formula  symmetry  case  functional  remark  result
Ba2ZrTiO6  Pmm2  on the lattice of Pb2ZrTiO6  DFT (PBE)  -  ⟨d_NN⟩ 2.108 Å
Hg2SSe  Cm  +2.4% biaxial strain in the (001) plane, other dimensions held  DFT (PBEsol)  -  ⟨d_NN⟩ 2.622 Å; shortest Se nearest-neighbour distance 2.680 Å; first-shell Se bond distance (max.) 2.704 Å
paratellurite (tellurium dioxide)  -  -  DFT (PBEsol)  doubtful  ⟨d_NN⟩ 1.918 Å; shortest O nearest-neighbour distance 1.918 Å
GaInSSe  -  2D sheet, uniaxial strain of +2% parallel to the shortest primitive vector, no Poisson relaxation  DFT (PBE)  -  ⟨d_NN⟩ 2.532 Å; geometric thickness (center to center of the outermost atoms) 5.007 Å; shortest Ga nearest-neighbour distance 2.436 Å; first-shell Ga bond distance (max.) 2.645 Å
N₂OSiZr  Cc  at the lattice parameters of GeSiN₂O  DFT (PBEsol)  -  ⟨d_NN⟩ 1.703 Å; average of the 4 shortest interatomic distances from the Zr site 2.048 Å
Au₂CoRh  C2/m  at the lattice parameters of RhCoPt₂  DFT (PBEsol)  -  ⟨d_NN⟩ 2.652 Å; average of the 12 shortest interatomic distances from the Au site 2.689 Å
AuIn3  Immm  on the lattice of CuIn3  DFT (PBEsol)  -  ⟨d_NN⟩ 2.821 Å; average of the 10 shortest interatomic distances from the Au site 2.879 Å
GeSi₁₀Sn  Cm  shear strain of +2.25% between the [001] and [010] directions  DFT (PBE)  -  ⟨d_NN⟩ 2.380 Å; shortest Sn nearest-neighbour distance 2.521 Å; first-shell Sn bond distance (max.) 2.580 Å
HfS₄Zr  P2/m  shear strain of +2.25% between the [010] and [100] directions  PBE+D3(BJ)  -  ⟨d_NN⟩ 2.538 Å; shortest S nearest-neighbour distance 2.534 Å; first-shell S bond distance (max.) 2.557 Å
gallium selenide  -  2D sheet, at the lattice parameters of GaS  DFT (PBEsol)  -  ⟨d_NN⟩ 2.413 Å; geometric thickness (center to center of the outermost atoms) 4.937 Å; average of the 3 shortest interatomic distances from the Se site 2.413 Å
Ge5C7  Cm  -2.25% biaxial strain in the (010) plane, other dimensions held  r2SCAN meta-GGA  -  ⟨d_NN⟩ 1.738 Å; shortest C nearest-neighbour distance 1.336 Å; first-shell C bond distance (max.) 2.195 Å
NbTaN2  P-6m2  -1.5% biaxial strain in the (0001) plane, other dimensions held  DFT (PBE)  -  ⟨d_NN⟩ 2.192 Å; shortest Ta nearest-neighbour distance 2.189 Å; first-shell Ta bond distance (max.) 2.204 Å